crystal	system	functional	remark	energy relative to AbC AbA stacking [meV per unit cell]	interlayer spacing between the facing atomic planes [Å]	electrostatic potential step (vacuum above minus below) [mV]	interlayer shear mode of rigid layers [cm-1]	interlayer breathing mode of rigid layers [cm-1]
parallel bilayer of H-WTe2 on HfS2 in AbC BcB stacking	sites lettered from the bottom, anions in capitals, strained to a common lattice	LDA	not checked against measurements; rough, as the gap is nearly or fully closed	16.97	3.119	484.3	13.1	29.1